Simulation summary

Cs2Pu2O7 (C2/m) / r²SCAN shifted to the HSE06 gap / long-wavelength refractive index 2.05 / electronic contribution to the dielectric constant 4.20 / refractive index n (λ = 589 nm) 2.28 / optical birefringence (λ → ∞) 0.112 / Δn(589 nm) 0.377 / direct absorption edge (α = 1 μm⁻¹) 2.34 eV